Task: estimate the r²SCAN+rVV10 result for hydroxylated monoclinic HfO₂(-111) (2.3 terminal OH and 2.3 bridging OH per nm²) with adsorbed BH₃ (not dissociated, surface concentration 0.76E14 cm-2).
Answer: slab deformation energy 0.29 eV, adsorbate contribution to the deformation energy 1.05 eV, interaction energy of the deformed adsorbate and surface -3.40 eV, nonlocal dispersion contribution to the adsorption energy -0.19 eV, change in zero-point vibrational energy on adsorption 0.16 eV and highest harmonic wavenumber of the adsorbate 2546 cm-1

Q: What does HSE06-D3(BJ)//r²SCAN+rVV10 give for the etch step *GaBr + *O + HBr(g) → *GaBr-Br + *O-H (HBr splitting its H-Br bond; once the site has reacted with 1 HBr) on bare amorphous InGaZnO4 (at a site with one Ga that starts bonded to O at 1.83, O at 1.86, O at 1.87 and Br at 2.28 Å, 1.16 nm² cell) (remark: not checked against measurements; one patch of a glass that a learned potential made)?
A: The reactant adsorption energy (negative if bound) is -0.89 eV.

Task: estimate the ωB97M-V//ωB97X-D3(BJ) result for the addition RuO₄(g) + SiH₄(g) → RuO₂(SiH₃O)(OH)(g) (remark: not checked against measurements).
Answer: ΔrH(298 K) -359.7 kJ/mol, reaction Gibbs free energy (T = 100 °C, p = 1 bar) -320.6 kJ/mol, reaction Gibbs free energy (T = 200 °C, p = 1 bar) -309.5 kJ/mol, reaction Gibbs free energy (T = 300 °C, p = 1 bar) -298.5 kJ/mol and reaction Gibbs free energy (T = 400 °C, p = 1 bar) -287.5 kJ/mol

Q: What does HSE06 hybrid DFT give for an O vacancy near the monoclinic-HfO₂(001)/amorphous-SiO₂ interface (3.5 Å into the amorphous SiO2 from interface 2, at a site bonded to 2 Si, Fermi level at the VBM of monoclinic HfO2, against O2 molecules) (remark: one site in one model; includes a wider rearrangement of the stack; not checked against measurements)?
A: The formation energy of the +2 charge state is 0.95 eV.